hydrogen-passivated silicon (001) surface with 2×1 periodicity, reaction GaCl3(g) + H* → GaCl2* + HCl(g) (exchange with a surface group; the two bonds swap partners) at a surface Si atom, periodic surface cell, 2.36 nm² by ωB97M-V//r2SCAN+rVV10 with a CCSD(T) cluster correction (remark: not checked against measurements) → E_ads of the unreacted molecule (negative = bound) -0.66 eV, ΔE_rxn from the separated reactants to the separated products 0.16 eV, E(adsorbed products) − E(separated reactants), before desorption -0.17 eV, desorption energy E_des (gaseous product) 0.33 eV
amorphous SiO2 surface with a coverage of 4.1 OH/nm², etch step (*O)3Si(OH) + H2O(g) → (*O)2Si(OH)2 + *OH (H2O breaking the Si-O back bond, with a neighbouring group of the surface as the proton's relay), Si center with Si-O distances of 1.59, 1.62, 1.64 and 1.65 Å before reaction, 1.65 Å bond cleaved, 1.45 nm² simulation cell by HSE06-D3(BJ)//r2SCAN+rVV10 (remark: not checked against measurements; one patch of a glass that a learned potential made; one site of one small amorphous model; the surface is metastable, as it has a lower form) → adsorption energy ΔE_ads of the unreacted species (more negative = more strongly bound) -0.66 eV, reaction energy ΔE_r (product relative to isolated reactants) -0.72 eV, ΔE_r for the best of the sites examined (separated reactants to product) -1.27 eV